Simulation summary

PBE+D3 run on caesium auride (space group Pm-3m) (remark: without LO-TO splitting) finished: top zone-centre optical mode = 57 1/cm
revPBE run on RuIr (space group P4/mmm) (remark: without LO-TO splitting) finished: top zone-centre optical mode = 166 1/cm